Simulation summary

Gd2ZrO5 (Cmcm), (001) surface, 5.4 Å film; PBEsol; mean distance to the nearest neighbour 2.087 Å; distance between the film's outermost nuclei 3.587 Å; shortest distance between two atoms 1.993 Å
FeCo5Ga6 (#71), (001) face, 18.1 Å slab; r2SCAN; mean distance to the nearest neighbour 2.435 Å; distance between the film's outermost nuclei 16.38 Å; shortest distance between two atoms 2.380 Å
dicobalt germanide, (100) slab, approx. thickness 7 Å, Ni instead of the outermost Co; PBEsol; mean distance to the nearest neighbour 2.324 Å; height between the outermost atoms 6.520 Å; distance from a replaced site to the nearest atom of the rest of the film 2.327 Å
AgZn4 (#12), (001) face, 5.5 Å slab; r2SCAN; mean distance to the nearest neighbour 2.524 Å; distance between the film's outermost nuclei 3.950 Å; shortest distance between two atoms 2.475 Å
D022 WNi3, (100) face, 3.5 Å slab; r2SCAN; mean distance to the nearest neighbour 2.408 Å; distance between the film's outermost nuclei 1.969 Å; shortest distance between two atoms 2.384 Å
CoNiCu4 (#156), (11-20) face, 7.5 Å slab; PBEsol; mean distance to the nearest neighbour 2.404 Å; distance between the film's outermost nuclei 6.187 Å; shortest distance between two atoms 2.285 Å
SrMnF6 (#166), (11-20) face, 3.6 Å slab; HSE06; mean distance to the nearest neighbour 1.896 Å; distance between the film's outermost nuclei 2.473 Å; shortest distance between two atoms 1.802 Å
Ag2CuAl (#99), (110) face, 4.3 Å slab; r2SCAN; mean distance to the nearest neighbour 2.567 Å; distance between the film's outermost nuclei 2.482 Å; shortest distance between two atoms 2.475 Å
Ca4Mg3 (#148), (10-10) face, 8.6 Å slab; r2SCAN; mean distance to the nearest neighbour 3.359 Å; distance between the film's outermost nuclei 7.979 Å; shortest distance between two atoms 3.259 Å
Sr6Pt2Pd, (10-10) slab, about 13 Å thick, orientation given in the ordered crystal's axes, with copper in place of the outermost platinum; PBEsol; mean distance to the nearest neighbour 2.955 Å; height between the outermost atoms 10.81 Å; distance from a replaced site to the nearest atom of the rest of the film 3.037 Å
B2 ErZn (#221), (110) face, 7.4 Å slab; PBEsol; mean distance to the nearest neighbour 2.991 Å; distance between the film's outermost nuclei 4.984 Å; shortest distance between two atoms 2.945 Å
In2AlNAs2 (#119), (100) face, 5.9 Å slab; r2SCAN; mean distance to the nearest neighbour 2.315 Å; distance between the film's outermost nuclei 4.793 Å; shortest distance between two atoms 2.165 Å
TaNbSn (#107), (100) face, 12.3 Å slab; r2SCAN; mean distance to the nearest neighbour 2.821 Å; distance between the film's outermost nuclei 10.97 Å; shortest distance between two atoms 2.682 Å
Li2NiIn (F-43m), (110) surface, 4.3 Å film; r2SCAN; mean distance to the nearest neighbour 2.541 Å; distance between the film's outermost nuclei 2.867 Å; shortest distance between two atoms 2.479 Å
Ti2Pd2Ag (P4/mbm), (100) surface, 3.7 Å film; r2SCAN; mean distance to the nearest neighbour 2.629 Å; distance between the film's outermost nuclei 3.199 Å; shortest distance between two atoms 2.583 Å
Ga2SiSe (#122), (110) face, 10.0 Å slab; HSE06; mean distance to the nearest neighbour 2.422 Å; distance between the film's outermost nuclei 8.892 Å; shortest distance between two atoms 2.377 Å